Calculated properties

We ran ωB97M-V//ωB97X-D3(BJ) on gaseous Mo(SiH3O)(OH)Cl2 and found that its multiplicity of the most stable spin state is 3.
We ran PBE0-D3(BJ)/SMD//B3LYP-D4 with no outer waters on the aqueous conversion of [Zr(C2H2O3)(OH)2(H2O)3] (distorted pentagonal bipyramidal, singlet, ligand bound by 1 alcohol O and 1 carboxyl O) to [Zr(C2H2O3)(OH)2(H2O)2] (octahedral, singlet, ligand bound by 1 alcohol O and 1 carboxyl O) (balanced by liquid water; ligand, in any protonation state: glycolate) (remark: not checked against measurements) and found that its standard Gibbs energy change at 25 °C is -15.7 kJ/mol.
We ran PBEsol ΔSCF on r²SCAN+rVV10 geometries on a C atom (in CH3; bonded to 3 H, and to 3 Mo of the surface) of reacted AlMe2(OiPr) (split into C4H10AlO (on Mo) and CH3 (on Mo)) on bare Mo(110) (coverage 0.89 per nm²) (remark: not checked against measurements; other products may be lower) and found that its C 1s binding energy plus adsorbate-free surface work function, minus the 1s binding energy of C bonded to 3 H and Al in gaseous dimethylaluminium isopropoxide is -0.53 eV.
When F on O's site in amorphous Ga-Zn oxide (Ga:Zn = 2:1) (at an O site originally bonded to Ga at 1.81 Å, Ga at 1.88 Å, Zn at 1.99 Å) is calculated with HSE06 (remark: a learned potential made the glass; not checked against measurements; one site in one model), the energy of reaction of ½F2 with the oxygen vacancy of charge 0 to give a filled site of charge +1 (Fermi level at the bottom of the conduction band, negative if energetically favourable) is -3.53 eV and the energy of reaction of ½F2 with the oxygen vacancy of charge +2 to give a filled site of charge +1 (Fermi level at the bottom of the conduction band, negative if energetically favourable) is -3.71 eV.